First-principles data

r²SCAN gives the (112) surface of Lu2MnCo2 intermetallic (No. 71) a surface energy of 1.51 J/m^2.
r²SCAN gives the (10-11) surface of Sc2BiSe (P-6m2) a surface energy of 0.86 J/m^2.
r²SCAN predicts that the (20-21) surface of CaAl2Si2 (P-3m1) has a surface energy of 0.89 J/m^2.
r²SCAN predicts that the (1-12) surface of Ca4TiN4 (P-1) has a surface energy of 1.22 J/m^2.
r²SCAN gives the (001) surface of Mn4FeAl5 intermetallic (No. 123) a surface energy of 2.11 J/m^2.
r²SCAN predicts that the (10-1) surface of Be8Sn8SbAs12P3 (No. 5) has a surface energy of 0.83 J/m^2.
r²SCAN predicts that the (100) surface of La3Se4 (lanthanum selenide) (No. 220) has a surface energy of 0.63 J/m^2.
r²SCAN predicts that the (22-1) surface of ScHf6N (scandium hafnium nitride) (No. 15) has a surface energy of 1.97 J/m^2.